## surface step chd* → cyclo[CH2CHCHCHCHCH]* + H* on the Rh(111) surface carrying 9.9 preadsorbed F per nm², 1.01 nm² cell, chd: 1,3-cyclohexadiene
optB88-vdW//rev-vdW-DF2 results
remark: the same calculation in rev-vdW-DF2 missed its lab check on clean surfaces' barriers; any barrier to entering the layer is left out
transition-state energy relative to the gas-phase reactant: -2.40 eV

## HCOOH* → HCOO* + H* on Ru(10-15) at a DMBD precoverage of 1.2 nm⁻², 1.69 nm² cell, dmbd: 2,3-dimethylbutadiene
rev-vdW-DF2 results
remark: this method missed its lab check on clean surfaces' barriers; any barrier to entering the layer is left out
transition-state energy relative to the gas-phase reactant: -0.87 eV

## surface reaction (CH3)3CNH2_ads → CH3C(CH2)(CH3)NH2_ads + H_ads on Mo(110) with 8.0 × 10¹⁴ cm⁻² of preadsorbed Cl, surface cell area 1.12 nm²
RPBE//rev-vdW-DF2 results
remark: the barrier may be too high, as the path starts above the reactants' lowest state
transition-state energy relative to the gas-phase reactant: 2.96 eV
TS energy shift, covered minus clean surface, gas-referenced: 2.46 eV

## decomposition (CH3)2NNH2* → N(CH3)2* + NH2* at 1.9 (Cp) nm⁻² precoverage on Ir(111), surface cell area 1.61 nm²
rev-vdW-DF2 results
remark: this method missed its lab check on clean surfaces' barriers; the layer has a lower arrangement that the search missed; any barrier to entering the layer is left out
transition-state energy relative to the gas-phase reactant: -1.11 eV